With DFT-r2SCAN, we obtain for As substituting for Al in 2H-CuAlO2 [P63/mmc] (1 in 8) a theoretical widest gap near the Fermi level of 1.574 eV and a theoretical gap between filled and empty levels of 1.574 eV.